formula  symmetry  case  theory  remark  result
bare Ir(111)  -  C atom (bonded to 3 F and C) of intact adsorbed CF3COOH, coverage 0.98 per nm²  RPBE ΔSCF on r2SCAN+rVV10 geometries  its lab check passed, but had no case like this  BE(C 1s) relative to the Fermi edge with single-line experimental calibration 290.76 eV
monoclinic hafnium dioxide  -  Pd_Hf defect, net magnetization 1 μB (q = -1), 0 μB (q = -2), metastable geometry for q = -1  HISS + one-dimensional multiphonon theory with HSE06 coupling  a lower electronic state was found; the carrier changes its orbital on the way; the host also self-traps holes; from an extrapolated curve; other routes probably dominate; near or past the s-wave limit, so it only shows fast capture; depends on where the coupling is taken; such values missed their lab check badly, and real capture can be far faster  hole capture cross-section σ_p at 300 K via direct multiphonon emission, defect charge q = -2 before capture 5.6e-17 cm²
isolated system of one neutral sulfur atom and one neutral gold atom  -  lowest-energy state found, ratio of the interatomic potential to the unscreened nuclear repulsion  scalar-relativistic r2SCAN  not checked against measurements  screening function at an interatomic distance of 0.7 Å 0.0227; screening function at an interatomic distance of 0.8 Å 0.0157; screening function at an interatomic distance of 0.9 Å 0.0107; screening function at an interatomic distance of 1 Å 0.00731; screening function at an interatomic distance of 1.1 Å 0.00497; screening function at an interatomic distance of 1.2 Å 0.00335
isolated system of one neutral krypton atom and one neutral antimony atom  -  lowest state identified, atoms colliding head-on, vs. initial relative kinetic energy  scalar-relativistic Hartree-Fock  not checked against measurements  apsis of the collision at 1 eV 2.919 angstrom; apsis of the collision at 3 eV 2.454 angstrom; apsis of the collision at 10 eV 1.912 angstrom; apsis of the collision at 30 eV 1.569 angstrom; apsis of the collision at 100 eV 1.221 angstrom; apsis of the collision at 300 eV 0.940 angstrom
short-circuited metal-insulator-metal stack (metal: Ta(111), insulator: wurtzite Al0.67Sc0.33N(0001))  -  8 cation planes thick, ordered alloy with zigzag chains of the rarer cation, bcc Ta strained to fit the film, single domain, at the interface that the polarization points away from  r2SCAN+rVV10  not checked against measurements; the electrode is strained by up to 5.3%; an electrode reconstructed; an interface reacted  area-normalised count of contacts from film nitrogen to electrode tantalum 9.6 per nm²; shortest N(film)–Ta(electrode) distance 2.03 angstrom; average contact length d_avg from nitrogen in the film to tantalum in the electrode 2.09 angstrom; area-normalised count of contacts from film aluminum to electrode tantalum 15.7 per nm²; shortest Al(film)–Ta(electrode) distance 2.93 angstrom; average contact length d_avg from aluminum in the film to tantalum in the electrode 3.17 angstrom
hydroxylated monoclinic ZrO2(001), with 7.5 bridging OH per nm²  -  etch step *Zr + *OH + HBr(g) → *Zr-Br + H2O(g) (HBr turning OH into H2O), cell area 1.07 nm²  r2SCAN+rVV10  not checked against measurements  adsorption energy of the pre-reaction complex (negative if exothermic) -0.41 eV; ΣE(isolated products) − ΣE(isolated reactants) 0.18 eV; overall reaction energy at the best site identified (reactants and products both separated) 0.05 eV; relative energy of the adsorbed product state (separated reactants = 0) -1.10 eV; desorption energy of the gas-phase product 1.28 eV
layered hexagonal Ga0.75Sc0.25N alloyed with Y (8.33% of the cation sublattice), flat layers imposed  -  zero external stress, random alloy modelled by one Ga32Sc12Y4N48 SQS  HSE06 on r2SCAN+rVV10 geometries  not checked against measurements  VBO vs. wurtzite phase, anion-site alignment 0.80 eV; CBM relative to wurtzite CBM (aligned at the anions) -0.12 eV
pseudomorphic Mg on bare MgO(100)  -  3 monolayers  r2SCAN+rVV10  -  electron work function 3.76 eV; shortest adlayer–O(substrate) interatomic distance, first adlayer 2.32 angstrom; surface-layer spin moment per atom, magnitude, from Hirshfeld analysis 0.00 μ_B
interstitially incorporated O2 molecule in amorphous indium-zinc oxide (In:Zn molar ratio of 2:1)  -  site: beside a void, form at q = 0: triplet O2, metal bonds: none on the first O, In at 2.56 Å on the second O  HSE06  a learned potential made the glass; not checked against measurements, and a related check on crystals missed; one site in one model  transition level (0/-2) below E_c 0.31 eV; acceptor level (0/-1) below E_c 0.17 eV; double acceptor level (-1/-2) below E_c 0.46 eV
an O vacancy near the interface of HfSiO4 on Si(001)  -  0.4 Å into the amorphous HfSiO4 from interface 1, the upper (001) face of Si against HfSiO4, at a site bonded to 1 Hf + 1 Si  HSE06  one site in one model; one charge is only metastable; this method missed its lab check; includes rebonding  configuration-coordinate difference ΔQ between the +1 and 0 charge states 7.8 amu^½ Å
(2×1)-reconstructed Si(100) surface with each dimer atom capped by a single Cl  -  etch step (*Si)2(*SiCl)CCl + HCl(g) → (*Si)(*SiCl)CHCl + *SiCl (HCl breaking the C-Si back bond; C in place of the reacting Si atom), cell area 1.18 nm²  HSE06-D3(BJ)//r2SCAN+rVV10 with a ωB97M-V cluster correction  not checked against measurements  adsorption energy of the pre-reaction complex (negative if exothermic) -0.16 eV; ΔE (separated reactants → product) -0.28 eV
SiO2(101) (α-cristobalite, 4.9 single silanols/nm²)  -  gain peak (mostly the rock of CH3 bonded to N) in the infrared difference spectrum (after less before, reacting groups only, field normal to the surface, 20 cm-1 line width) of the step O-H* + HfCp(NMe2)3 → O-Hf(C5H5)(NMe2)2* + HNMe2, 1.6 nm² surface cell  r2SCAN+rVV10  such values missed their lab check in r2SCAN+rVV10; the product may have lower forms  harmonic frequency 1103 cm-1
gaseous MoCl2(NCMe)2  -  name: bis(acetonitrile)dichloromolybdenum  ωB97M-V//ωB97X-D3(BJ)  -  Mo 4d contribution to the orbital from which the electron is removed in vertical ionisation 70 %; Cl 3p contribution to the orbital from which the electron is removed in vertical ionisation 28 %; r_rms of the orbital vacated on vertical ionisation 1.6 angstrom
a free-standing (111) film of 5 cation layers cut from monoclinic (P21/c) Hf0.5Zr0.5O2  -  Hf and Zr in alternate planes, with 4 × (O replaced by NH) on each face per 49 Å² cell  LDA on r2SCAN+rVV10 geometries  not checked against measurements; sensitive to the arrangement of H  magnitude of the vacuum-level step across the film 0.03 eV
gas-phase reaction TiH3 → TiH2 + H  -  -  PBE0-D3(BJ)  not checked against measurements  bond dissociation enthalpy at 298 K 237.2 kJ/mol; molar reaction entropy Δ_rS_m at 298 K and 1 bar 109 J/(mol K)
TiSi  Pnma  F migration by the interstitial mechanism, in the fastest direction, along [010], under 1 bar each of HF and H2, as if the solution stayed dilute and no compound formed  PBEsol + harmonic transition-state theory on rescaled r2SCAN geometries and vibrations  not checked against measurements  log10 permeability in atoms/(m·s) at 100 °C -25.4; log10 permeability in atoms/(m·s) at 400 °C -6.3; log10 permeability in atoms/(m·s) at 800 °C 2.6
Mo-on-Mo(110) thermal ALD with a Mo(EtPh)2 dose ahead of each CH3CH(CH3)OH dose  -  doses: 10 Pa for 2 s then 100 Pa for 10 s, with 5 s purges, PhEt: ethylbenzene  a mean-field microkinetic model on RPBE//rev-vdW-DF2 (worse than guessing on published processes)  this model missed its lab check; the model has no sink for the precursor's carbon, so any that stays limits growth; no growth of Mo, with solid Mo2C favoured; that may be false, as this functional puts deposition too far uphill  net Mo growth per cycle at 100 °C 0.00 atoms/nm²; net Mo growth per cycle at 200 °C 0.00 atoms/nm²; net Mo growth per cycle at 300 °C 0.00 atoms/nm²; net Mo growth per cycle at 400 °C 0.00 atoms/nm²
the reaction Al(Me-amd)Cl* → Al(Me-amd)* + Cl* on Al/Co-terminated CoAl(110)  -  Me-amd: N,N'-dimethylacetamidinate  rev-vdW-DF2  this method puts whole depositions too far uphill  ΔE_r (each adsorbed species calculated separately) -0.14 eV
FE KNbO3 (tetragonal, P4mm, (001) orientation) contacted on both sides by VN(001) electrodes shorted together  -  17 cation planes thick, ending in NbO2, rock-salt VN strained to fit the film, abrupt single-domain model  PBEsol on r2SCAN+rVV10 geometries  the same calculation in HSE06 missed its lab check; sensitive to the k-mesh; carriers spilled into the film in r2SCAN+rVV10, so barriers and fields reflect a pinned band edge, not the interface  n-type Schottky barrier with polarisation pointing away from the interface -0.37 eV; n-type SBH (polarization into the interface) -0.39 eV; hole SBH at the interface on the tail side of the polarization vector 1.91 eV; E_F − E_V at the interface that the polarisation points towards 1.94 eV
clean (0001) surface of ruthenium  -  MoCl5 adsorbed on a full inhibitor layer of (dimethylamino)trimethylsilane (bound by SiMe3(NMe2) → SiC5H14N* + ½ H2; 1.9 per nm²), less one molecule per cell,, surface cell area 1.57 nm²  optB88-vdW//r2SCAN+rVV10  not checked against measurements  adsorption energy of the intact molecule, negative when bound -5.37 eV
the gas-phase dissociative electron attachment e⁻ + MoF2Cl4 → MoFCl4 + F⁻  -  -  ωB97M-V//ωB97X-D3(BJ)  not checked against measurements  thermochemical reaction threshold ΔE(0 K) -0.70 eV
gaseous NiF  -  name: nickel monofluoride  PBE0-D3(BJ)//ωB97X-D3(BJ)  not checked against measurements; not a one-electron transition, so may not be a spectrum's first strong band  vertical electron affinity 1.47 eV
gallium(III) nitride (GaN)  -  Rh_i defect, overall spin moment 2 μB when the defect charge is +1, 1 μB when it is 0  HSE06  -  donor level (+1/0) above E_v 1.98 eV; donor level (+1/0) below E_c 1.23 eV
NH2/NH-terminated amorphous Si3N4 (4.3 NH2/nm², 4.3 NH/nm²)  -  bis(ethylcyclopentadienyl)ruthenium adsorbed on a full inhibitor layer of 2,2,6,6-tetramethyl-3,5-heptanedione (enol) (bound by Hthd + NH2* → C11H19O2* + NH3; 1.7 per nm²), surface cell area 1.16 nm²  HSE06-D3(BJ)//r2SCAN+rVV10  not checked against measurements; one patch of a glass that a learned potential made; the slab has a lower form  adsorption energy of the intact molecule, negative when bound -0.80 eV
romarchite (stannous oxide)  -  Zn_i defect, chemical potentials referenced to the elemental phases  HSE06  an unsure finite-size correction; a lower state may be missing; not checked against measurements  defect formation enthalpy with the Fermi energy at midgap 2.52 eV; stable charge state q at midgap E_F 2 e; E_f(q = +2, E_F = E_VBM) 2.18 eV
Ba-doped tetragonal (P42/nmc) Hf0.5Zr0.5O2 with Ba on 6.25% of cation sites and compensating vacancies on 3.12% of O sites  -  zero external stress, random alloy modelled by one Hf15Zr15Ba2O62 SQS  r2SCAN  the same calculation in r2SCAN+rVV10 missed its lab check; the tetragonal cell is distorted, and is tetragonal only on average  energy difference from the polar Pca2_1 phase, E − E(Pca2_1) -3.1 meV per formula unit
bare C54-TiSi2(001)  -  in the lower form that is left once adsorbed atomic Cl is removed  r2SCAN+rVV10  the clean slab may have lower forms; the thin slab distorts; the surface is metastable, as it has a lower form  work function Φ 4.21 eV
water attack facilitated by NH3(aq) on the SiN_x model cluster Si(OH)3-NH2 with rupture of the Si–N bond  -  3 additional explicit water molecules, 1 M etchant, associative mechanism  r2SCAN-D4/SMD//B3LYP-D4  this method missed its lab check; in ωB97M-V/SMD it lies below a neighboring minimum, so is no barrier from that side  relative Gibbs energy of TS2 (hydrogen transfer, 25 °C, separated reactants as zero) -4.7 kJ/mol
dissociation of adsorbed SiFI3 into adsorbed SiI3 and an adsorbed F atom on Si-terminated IrSi(011) (axes b < a < c)  -  -  harmonic transition-state theory on optB88-vdW//rev-vdW-DF2  the same calculation in rev-vdW-DF2 missed its lab check on barriers; the path may rise further; only an estimate, as no saddle converged  log10 of the forward rate coefficient in s⁻¹ at 200 °C 11.0; log10 of the forward rate coefficient in s⁻¹ at 300 °C 11.3; log10 of the forward rate coefficient in s⁻¹ at 400 °C 11.6; log10 k_b (s⁻¹ per site, unit coverages) at 300 °C -2.9; log10 of the reaction probability per gas-surface collision at 300 °C 0.0
non-crystalline InGaZnO4 formed by cooling at 270 kelvin per picosecond  -  In atom (bonded to 6 O at 2.08 to 2.40 Å), pristine, quenched model 6  r2SCAN with semicore states  such values missed their lab check, which had only other elements; a learned potential made the glass; the sign means little, as η is near 1  QCC C_Q for In-115 220 MHz
hcp calcium metal  -  -  r2SCAN  not checked against measurements  resistivity–mean free path product for transport along a, constant-λ approximation 17.9 ×10⁻¹⁶ Ω m²; ρ₀λ product along c (constant mean free path approximation) 14.1 ×10⁻¹⁶ Ω m²; (ρ₀λ)_avg, average over transport directions, constant mean free path 16.4 ×10⁻¹⁶ Ω m²
non-crystalline In–Ga–Zn oxide with [In]:[Ga]:[Zn] = 4:2:3  -  O atom (bonded to 2 In and 2 Ga; 2.85 Å from the defect) at an O vacancy holding one H (charge -1; as H on metal; the missing O was bonded to 3 In and 1 Zn; nearest metals In at 2.2 Å, In at 2.2 Å, Zn at 2.3 Å, In at 2.3 Å and Ga at 3.2 Å)  HSE06 on r2SCAN geometries  such values missed their lab check; a learned potential made the glass; it may ionize in a larger cell; metals trap two of the electrons, and in HSE06 such forms are almost never as stable as charge +1  ¹⁷O QCC (C_Q) 3.16 MHz